First-principles data

[HSE06 on r2SCAN geometries] melt-quenched amorphous InGaZnO₄ (quench rate 270 K/ps), O atom (bonded to 1 In, 1 Ga and 1 Zn; 3.31 Å from the defect) at an O vacancy (charge 0; the missing O was bonded to 2 In, 1 Ga and 1 Zn; nearest metals Ga at 1.5 Å, Zn at 2.2 Å, In at 2.3 Å, In at 2.8 Å and Ga at 3.3 Å) (remark: such values missed their lab check; a learned potential made the glass): electric quadrupole coupling constant C_Q of the O-17 nucleus = 4.87 MHz
[rev-vdW-DF2] Si(001)-2×1 with all other surface sites capped by H, band of the Si-H stretch of SiH2 bonded to C and Cl (2 modes per cell) at the reacting site after the step SiH2Cl2(g) → SiH2Cl* + Cl* (at the two atoms of one dimer (bare Si and bare C)), 2.4 nm² surface cell (remark: the product may have lower forms): intensity-weighted band center in the harmonic approximation = 2105 cm-1
[optB88-vdW//rev-vdW-DF2] loss of one H atom from adsorbed CH₃CH₂CH₂C to the surface, forming CH₃CH₂CHC* and H*, on Si-terminated WSi₂(112) in the tetragonal phase (remark: not checked against measurements): reaction energy for separately adsorbed reactants and products = 0.14 eV
[ωB97M-V/SMD//B3LYP-D4] transition state in the aqueous cleavage of the Si-Ge bond of SiH2(GeH3)-GeH3 (a cluster model of SiGe) by HF with H3O⁺, 3 further explicit waters, etchant at 1 mol/L, its parts already together, direct path with no adduct; at this point: Si-F forms, Si-Ge breaks and 3 H transfers: Si-Ge Wiberg bond order (bond to the leaving group) = 0.46, IAO-derived charge of the silicon center = 0.74 e, IAO-derived partial atomic charge on the Ge being displaced = -0.20 e, Wiberg bond order of the Si–F bond being formed = 0.42